DFT results

Within rev-vdW-DF2, the (100) surface of ZrTiSi2 [Pmn21] (7.4 Å film) is found to have a work function of 3.97 eV.
ZrHfNi4Si4 [Cmmm] was studied in PBEsol, where its formation energy equals -0.87 eV per atom.
Within LDA, the (100) surface plane of Mo2Nb [Fmmm] (7.9 Å thick film) is found to have a density of states within about 0.2 eV of the Fermi level of 1.041 states/eV per atom.
The (10-10) surface plane of Zr2BC [R-3m] (3.9 Å thick film) was studied in AM05, where its surface energy equals 2.79 J/m².